{"formula": "AuMe3(PMe3) adsorbed on hydroxylated α-Al2O3(0001), with 15.3 bridging OH per nm²", "case": "molecular adsorption, coverage 0.73 nm⁻²", "xc": "r²SCAN+rVV10", "E_def(surface) [eV]": 0.08, "molecular deformation energy on adsorption [eV]": 0.04, "interaction energy of the strained adsorbate and surface in the distortion/interaction analysis [eV]": -1.19, "E_ads,nl (nonlocal dispersion part of the adsorption energy) [eV]": -0.60}
{"formula": "F2 adsorbed on the fluorinated m-ZrO2(-111) surface with a surface F density of 18.0 nm⁻²", "case": "molecular adsorption, coverage 0.75 nm⁻²", "xc": "r²SCAN+rVV10", "remark": "the surface is metastable, as it has a lower form; at best metastable, as a reacted form is lower in r2SCAN+rVV10", "E_def(surface) [eV]": 0.01, "molecular deformation energy on adsorption [eV]": 0.00, "interaction energy of the strained adsorbate and surface in the distortion/interaction analysis [eV]": -0.23, "E_ads,nl (nonlocal dispersion part of the adsorption energy) [eV]": -0.12, "change in zero-point energy upon adsorption [eV]": 0.02, "harmonic wavenumber of the highest-frequency adsorbate mode [cm^-1]": 1024}